DFT results

crystal, space group, method, E_form [eV per atom]
RbYZnTe3, Pnma, r²SCAN+rVV10, -1.26
Mo3Re2Os2C4, R3m, r2SCAN, -0.08